Simulation summary

Compound, Space group, Method, Remark, Result
Na2Ga2GeSn, P-6m2, DFT (r2SCAN), doubtful, density of states within about 0.2 eV of the Fermi level 0.327 states/eV per atom
orthorhombic HgPb3Se2Te2, Cmmm, DFT (PBEsol), -, volume 30 Å³ per atom